Simulation summary

PET-OMat-S (machine-learned potential) run on (10-10) intermetallic Cu₅Zn surface (P-3m1, #164), 4.4 Å film finished: surface energy = 1.38 J/m2
PBEsol run on (010) yttrium tantalate surface (P2₁/c, #14), 4.9 Å film finished: surface energy = 0.80 J/m2